Simulation summary

Calculations on a vacancy on the Sn sublattice (V_Sn) in rutile tin dioxide [P4_2/mnm] (charge -3, spin 1/2, about C1 symmetry, nucleus: Sn with 6 O at 1.94 to 2.10 Å, 4.74 Å from the atom with the most spin) with DFT-HSE06 (remark: the isotropic part lacks core polarization) yield an isotropic ¹¹⁹Sn hyperfine coupling a of 12.5 MHz and an axial ¹¹⁹Sn hyperfine coupling b (A∥ = a + 2b) of -1.06 MHz.